First-principles data

| Formula | Case | Theory | Remark | Lattice thermal conductivity κL (300 K, 1e17 defects/cm³) [W/mK] | κph (T = 300 K, n_def = 1 × 10¹⁸ cm⁻³) [W/mK] | Lattice thermal conductivity at 300 K for a defect concentration of 1 × 10¹⁹ cm⁻³ [W/mK] | Lattice heat conductivity for 1 × 10²⁰ defects per cubic centimetre at 300 K [W/mK] |
|---|---|---|---|---|---|---|---|
| β-SiC | substitutional iodine impurity at the carbon site, charge state +1, free-carrier scattering neglected | PBEsol (partly with r2SCAN force constants) + T-matrix and Boltzmann transport | the same calculation in r2SCAN missed its lab check on dopants that give free carriers; the defect's scattering is probably a little low; may not be converged in the phonon mesh; from a small supercell, whose images affect the defect strongly | 479 | 455 | 356 | 163 |